{"compound": "bare monoclinic ZrO2(-111)", "system": "Ti atom (in Cl3Ti; bonded to 3 Cl, and to 2 O of the surface) of the adsorbed product of the step TiCl3* → TiCl2* + Cl* (earlier: TiCl4 dissociates at its bond to Cl), coverage 0.75 per nm²", "method": "r²SCAN+rVV10", "remark": "the product may have lower forms", "shortest Ti-Cl bond distance [Å]": 2.21, "length of the longest titanium–chlorine bond [Å]": 2.97, "shortest adsorbate–surface Ti–O distance [Å]": 1.77, "longest Ti–O bond length to the surface [Å]": 1.80, "height h above the top non-H atom of the adsorbate-free slab [Å]": 1.2}
{"compound": "amorphous Al2O3 surface with OH at an areal density of 7.2 nm⁻²", "system": "Ti atom (in Cl3Ti; bonded to 3 Cl, and to O of the surface) of the adsorbed product of the step O-H* + TiCl4 → O-TiCl3* + HCl, coverage 0.90 per nm²", "method": "r²SCAN+rVV10", "remark": "one small patch, and a learned potential made the glass; the surface is metastable, as it has a lower form; the product may have lower forms", "shortest Ti-Cl bond distance [Å]": 2.20, "length of the longest titanium–chlorine bond [Å]": 2.23, "Ti(adsorbate)-O(surface) bond distance [Å]": 1.70, "height h above the top non-H atom of the adsorbate-free slab [Å]": 0.8}